Simulation summary

## GeSi7 in No. 166, +1.6% (0001) biaxial strain
r2SCAN results
average volume per atom: 22.1 Å³/atom

## Ga4NiFe2Y in No. 166
SevenNet-l3i5 (machine-learned potential) results
average volume per atom: 15.3 Å³/atom

## Ir2Nb in No. 227
r2SCAN results
average volume per atom: 15.9 Å³/atom

## WTaSi in No. 189
OFR2 results
average volume per atom: 15.1 Å³/atom